DFT results

| Crystal | Case | Method | Remark | Solution energy (taking up wurtzite ZnO and giving off rock-salt MgO) [eV per Zn] | Absolute change in vacuum-level offset upon doping [eV] |
|---|---|---|---|---|---|
| (100) slab in vacuum with 7 cation layers cleaved from bulk rock-salt MgO (space group Fm-3m) | 3x3 cell, bare film, Zn-doped at 1 Mg sites, cell area 79 Å², dopants in the central layers | r²SCAN+rVV10 | not checked against measurements | 0.131 | 0.00 |